trigonal Sc4Al2N3 (01-13) surface (space group P-3m1) | r²SCAN | surface energy: 1.12 J/m^2
orthorhombic lutetium(III) telluride (space group Fddd) | r²SCAN | density: 7.31 g/cm3 | cohesive energy per atom: 4.65 eV/atom; vs lab value: density = 7.8 g/cm³ (orthorhombic, 298 K)
tetragonal Mg13Ni4VO18 (001) surface (space group P4/nmm), on: cation | r2SCAN+U | ΔE_ads(CO) at a metal/metalloid cation site: -1.26 eV | ΔE_ads(H2O) at a metal/metalloid cation site: -0.67 eV | CO adsorption energy minus H2O adsorption energy on a metal/metalloid cation: -0.59 eV
monoclinic Hf2TaO5N (space group P21/c) | HSE | mean atomic volume: 11.2 Å³/atom
Pt2In3Sn (space group Pn-3m), (111) surface, slab: large | r²SCAN | Ead of C using r²SCAN: 4.52 eV | ΔE_CH3* (r2SCAN): 0.63 eV | E_ads(C) − E_ads(CH3) (r²SCAN): 3.88 eV
KNb3O8 (space group Cmmm) | r²SCAN | density: 3.38 g/cm3 | energy above the convex hull of competing phases: 98 meV/atom | cohesive energy per atom: 6.33 eV/atom
Al2Si4O10(O2) (space group P-1) | r2SCAN+rVV10 | bulk elastic modulus: 56 GPa
triclinic Cs2PtGe2 (space group P-1) | r2SCAN+rVV10 | density: 6.31 g/cm3 | energy above the convex hull of competing phases: 108 meV/atom | cohesive energy per atom: 3.44 eV/atom | density of states at the Fermi level: 0.56 per eV per atom
tetragonal MgZnSn2As4 (101) surface (space group I-4) | r2SCAN+rVV10 (remark: may be polar) | surface energy: 0.92 J/m^2
tetragonal Sr5CaSi2O10 (102) surface (space group P4cc) | r²SCAN (remark: on the first side of (102), next to O and Sr) | r²SCAN barrier height ΔE‡ for dissociating adsorbed H2: 0.08 eV | energy of the H2 dissociation transition state with the r2SCAN functional: -0.12 eV
rhombohedral AgCu3I4 (space group R3m) | r²SCAN | ΔHf: -0.21 eV/atom
monoclinic Cu2SiSe3 (space group Cc) | HSE | calculated bandgap energy: 1.22 eV